First-principles data

With ωB97X-D3(BJ), we obtain for gaseous SiMe3(NHtBu) (name: (tert-butylamino)trimethylsilane) a Hirshfeld charge on the Si atom of 0.40 e, a Hirshfeld charge on each methyl ligand of -0.11 e and a Hirshfeld charge on the tert-butylamido ligand of -0.09 e.
With ωB97X-D3(BJ), we obtain for gaseous Si(NMe2)2 (name: bis(dimethylamido)silicon) a Hirshfeld charge on the Si atom of 0.16 e and a Hirshfeld charge on each dimethylamido ligand of -0.08 e.
With ωB97X-D3(BJ), we obtain for gaseous SiH2(OH2)⁻ (doublet, in loosely held pieces, anion of: aquadihydridosilicon) a Hirshfeld charge on the Si atom of -0.50 e and a Hirshfeld spin population on the Si atom of 0.91.
With ωB97X-D3(BJ), we obtain for gaseous SiH3(CF3) (name: (trifluoromethyl)silane) a Hirshfeld charge on the Si atom of 0.32 e, a Hirshfeld charge on each H atom of -0.05 e and a Hirshfeld charge on the trifluoromethyl ligand of -0.16 e.
With ωB97X-D3(BJ), we obtain for gaseous SiF3(SH)⁻ (doublet, in loosely held pieces, anion of: trifluoro(sulfanyl)silane) a Hirshfeld charge on the Si atom of 0.36 e, a Hirshfeld charge on each F atom of -0.24 e, a Hirshfeld spin population on the Si atom of 0.06 and a Hirshfeld spin population on each F atom of 0.00.
With ωB97X-D3(BJ), we obtain for gaseous SiOF2⁻ (doublet, anion of: difluorooxosilicon) a Hirshfeld charge on the Si atom of 0.17 e, a Hirshfeld charge on the O atom of -0.61 e, a Hirshfeld charge on each F atom of -0.28 e, a Hirshfeld spin population on the Si atom of 0.72, a Hirshfeld spin population on the O atom of 0.15 and a Hirshfeld spin population on each F atom of 0.07.
Calculations on gaseous SiMe3(NHMe) (name: trimethyl(methylamino)silane) with ωB97X-D3(BJ) yield a Hirshfeld charge on the Si atom of 0.41 e, a Hirshfeld charge on each methyl ligand of -0.11 e and a Hirshfeld charge on the methylamido ligand of -0.12 e.
Calculations on gaseous SiClBrI2⁺ (doublet, rearranged, cation of: bromochlorodiiodosilane) with ωB97X-D3(BJ) yield a Hirshfeld charge on the Si atom of 0.29 e, a Hirshfeld charge on the Cl atom of 0.02 e, a Hirshfeld charge on the Br atom of 0.08 e, a Hirshfeld charge on each I atom of 0.31 e, a Hirshfeld spin population on the Si atom of 0.01 and a Hirshfeld spin population on the Cl atom of 0.00.
With ωB97X-D3(BJ), we obtain for gaseous SiH2(OMe2) (name: (dimethyl ether)dihydridosilicon) a Hirshfeld charge on the Si atom of -0.03 e, a Hirshfeld charge on each lone H on the central Si of -0.13 e and a Hirshfeld charge on the dimethyl ether ligand of 0.27 e.
Calculations on gaseous SiPh(OMe)⁺ (doublet, cation of: methoxo(phenyl)silicon) with ωB97X-D3(BJ) yield a Hirshfeld charge on the Si atom of 0.66 e, a Hirshfeld charge on the phenyl ligand of 0.26 e, a Hirshfeld charge on the methoxo ligand of 0.07 e, a Hirshfeld spin population on the Si atom of 0.71, a Hirshfeld spin population on the phenyl ligand of 0.18 and a Hirshfeld spin population on the methoxo ligand of 0.11.
With ωB97X-D3(BJ), we obtain for gaseous Si(iPr)Cl3⁺ (doublet, cation of: trichloro(isopropyl)silane) a Hirshfeld charge on the Si atom of 0.43 e, a Hirshfeld charge on the isopropyl ligand of 0.47 e, a Hirshfeld charge on each Cl atom of 0.03 e, a Hirshfeld spin population on the Si atom of 0.17, a Hirshfeld spin population on the isopropyl ligand of 0.66 and a Hirshfeld spin population on each Cl atom of 0.07.
With ωB97X-D3(BJ), we obtain for gaseous Si(O)H⁻ (singlet, anion of: hydridooxosilicon) a Hirshfeld charge on the Si atom of -0.19 e, a Hirshfeld charge on the O atom of -0.61 e and a Hirshfeld charge on the H atom of -0.21 e.
Calculations on gaseous SiMeBr3⁻ (doublet, anion of: tribromo(methyl)silane) with ωB97X-D3(BJ) yield a Hirshfeld charge on the Si atom of 0.14 e, a Hirshfeld charge on the methyl ligand of -0.18 e, a least positive Hirshfeld charge on one Br atom of -0.36 e, a most positive Hirshfeld charge on one Br atom of -0.24 e, a Hirshfeld spin population on the Si atom of 0.49 and a Hirshfeld spin population on the methyl ligand of 0.04.
With ωB97X-D3(BJ), we obtain for gaseous SiMe3(iBu)⁺ (doublet, cation of: isobutyltrimethylsilane) a Hirshfeld charge on the Si atom of 0.50 e, a Hirshfeld charge on each methyl ligand of 0.02 e, a Hirshfeld charge on the isobutyl ligand of 0.42 e, a Hirshfeld spin population on the Si atom of 0.18, a Hirshfeld spin population on each methyl ligand of 0.04 and a Hirshfeld spin population on the isobutyl ligand of 0.70.
With ωB97X-D3(BJ), we obtain for gaseous SiH2ClI⁺ (doublet, cation of: chloroiodosilane) a Hirshfeld charge on the Si atom of 0.45 e, a Hirshfeld charge on each H atom of -0.01 e, a Hirshfeld charge on the Cl atom of 0.04 e, a Hirshfeld charge on the I atom of 0.53 e, a Hirshfeld spin population on the Si atom of 0.01 and a Hirshfeld spin population on each H atom of 0.00.
With ωB97X-D3(BJ), we obtain for gaseous SiH3(CH2Ph) (name: (benzyl)silane) a Hirshfeld charge on the Si atom of 0.31 e, a Hirshfeld charge on each lone H on the central Si of -0.08 e and a Hirshfeld charge on the benzyl ligand of -0.07 e.
Calculations on gaseous SiEt (name: ethylsilicon) with ωB97X-D3(BJ) yield a Hirshfeld charge on the Si atom of 0.12 e, a Hirshfeld charge on the ethyl ligand of -0.12 e, a Hirshfeld spin population on the Si atom of 0.88 and a Hirshfeld spin population on the ethyl ligand of 0.12.
With ωB97X-D3(BJ), we obtain for gaseous SiCpMe2 (name: (cyclopentadienyl)dimethylsilicon) a Hirshfeld charge on the Si atom of 0.28 e, a Hirshfeld charge on the cyclopentadienyl ligand of -0.11 e, a Hirshfeld charge on each methyl ligand of -0.09 e, a Hirshfeld spin population on the Si atom of 0.73, a Hirshfeld spin population on the cyclopentadienyl ligand of 0.10 and a Hirshfeld spin population on each methyl ligand of 0.08.
Calculations on gaseous SiMe4⁺ (doublet, cation of: tetramethylsilane) with ωB97X-D3(BJ) yield a Hirshfeld charge on the Si atom of 0.53 e, a least positive Hirshfeld charge on one methyl ligand of 0.05 e, a most positive Hirshfeld charge on one methyl ligand of 0.33 e, a Hirshfeld spin population on the Si atom of 0.17, a lowest Hirshfeld spin population on one methyl ligand of 0.04 and a highest Hirshfeld spin population on one methyl ligand of 0.69.
With ωB97X-D3(BJ), we obtain for gaseous SiH2(NCMe) (name: (acetonitrile)dihydridosilicon) a Hirshfeld charge on the Si atom of -0.04 e, a Hirshfeld charge on each lone H on the central Si of -0.11 e and a Hirshfeld charge on the acetonitrile ligand of 0.27 e.
With ωB97X-D3(BJ), we obtain for gaseous Si(nPr)⁺ (singlet, cation of: propylsilicon) a Hirshfeld charge on the Si atom of 0.65 e and a Hirshfeld charge on the propyl ligand of 0.35 e.
Calculations on gaseous SiMe2(OMe) (name: methoxodimethylsilicon) with ωB97X-D3(BJ) yield a Hirshfeld charge on the Si atom of 0.31 e, a least positive Hirshfeld charge on one methyl ligand of -0.09 e, a most positive Hirshfeld charge on one methyl ligand of -0.07 e, a Hirshfeld charge on the methoxo ligand of -0.15 e, a Hirshfeld spin population on the Si atom of 0.72 and a lowest Hirshfeld spin population on one methyl ligand of 0.08.
Calculations on gaseous SiH(OEt)2 (name: diethoxohydridosilicon) with ωB97X-D3(BJ) yield a Hirshfeld charge on the Si atom of 0.33 e, a Hirshfeld charge on the lone H on the central Si of -0.07 e, a Hirshfeld charge on each ethoxo ligand of -0.13 e, a Hirshfeld spin population on the Si atom of 0.71, a Hirshfeld spin population on the lone H on the central Si of 0.09 and a Hirshfeld spin population on each ethoxo ligand of 0.1.
Calculations on gaseous SiH3(nPr)⁺ (doublet, cation of: propylsilane) with ωB97X-D3(BJ) yield a Hirshfeld charge on the Si atom of 0.53 e, a Hirshfeld charge on each lone H on the central Si of -0.02 e, a Hirshfeld charge on the propyl ligand of 0.52 e, a Hirshfeld spin population on the Si atom of 0.24, a Hirshfeld spin population on each lone H on the central Si of 0.02 and a Hirshfeld spin population on the propyl ligand of 0.70.
With ωB97X-D3(BJ), we obtain for gaseous SiClI3⁺ (doublet, rearranged, cation of: chlorotriiodosilane) a Hirshfeld charge on the Si atom of 0.25 e, a Hirshfeld charge on the Cl atom of 0.01 e, a least positive Hirshfeld charge on one I atom of 0.15 e, a most positive Hirshfeld charge on one I atom of 0.29 e, a Hirshfeld spin population on the Si atom of 0.01 and a Hirshfeld spin population on the Cl atom of 0.00.
Calculations on gaseous SiHMe(OEt)⁻ (singlet, anion of: ethoxohydrido(methyl)silicon) with ωB97X-D3(BJ) yield a Hirshfeld charge on the Si atom of -0.19 e, a Hirshfeld charge on the lone H on the central Si of -0.17 e, a Hirshfeld charge on the methyl ligand of -0.28 e and a Hirshfeld charge on the ethoxo ligand of -0.36 e.
With ωB97X-D3(BJ), we obtain for gaseous SiCl2(SH) (name: dichloro(sulfanyl)silicon) a Hirshfeld charge on the Si atom of 0.25 e, a Hirshfeld charge on each Cl atom of -0.10 e, a Hirshfeld charge on the sulfanyl ligand of -0.03 e, a Hirshfeld spin population on the Si atom of 0.64, a Hirshfeld spin population on each Cl atom of 0.10 and a Hirshfeld spin population on the sulfanyl ligand of 0.15.
Calculations on gaseous SiH3(StBu)⁺ (doublet, cation of: (tert-butanethiolato)silane) with ωB97X-D3(BJ) yield a Hirshfeld charge on the Si atom of 0.41 e, a Hirshfeld charge on each lone H on the central Si of -0.02 e, a Hirshfeld charge on the tert-butanethiolato ligand of 0.66 e, a Hirshfeld spin population on the Si atom of 0.04, a Hirshfeld spin population on each lone H on the central Si of 0 and a Hirshfeld spin population on the tert-butanethiolato ligand of 0.92.
With ωB97X-D3(BJ), we obtain for gaseous SiCl2(NMe2) (name: dichloro(dimethylamido)silicon) a Hirshfeld charge on the Si atom of 0.30 e, a Hirshfeld charge on each Cl atom of -0.12 e, a Hirshfeld charge on the dimethylamido ligand of -0.05 e, a Hirshfeld spin population on the Si atom of 0.62, a Hirshfeld spin population on each Cl atom of 0.11 and a Hirshfeld spin population on the dimethylamido ligand of 0.16.
With ωB97X-D3(BJ), we obtain for gaseous Si(CH2Ph)Cl3⁻ (doublet, anion of: (benzyl)trichlorosilane) a Hirshfeld charge on the Si atom of 0.18 e, a Hirshfeld charge on the benzyl ligand of -0.30 e, a least positive Hirshfeld charge on one Cl atom of -0.33 e, a most positive Hirshfeld charge on one Cl atom of -0.24 e, a Hirshfeld spin population on the Si atom of 0.55 and a Hirshfeld spin population on the benzyl ligand of 0.05.
Calculations on gaseous SiF2Cl2 (name: dichlorodifluorosilane) with ωB97X-D3(BJ) yield a Hirshfeld charge on the Si atom of 0.50 e, a Hirshfeld charge on each F atom of -0.18 e and a Hirshfeld charge on each Cl atom of -0.07 e.
With ωB97X-D3(BJ), we obtain for gaseous SiPh(OMe)2⁺ (singlet, cation of: dimethoxo(phenyl)silicon) a Hirshfeld charge on the Si atom of 0.73 e, a Hirshfeld charge on the phenyl ligand of 0.21 e and a Hirshfeld charge on each methoxo ligand of 0.03 e.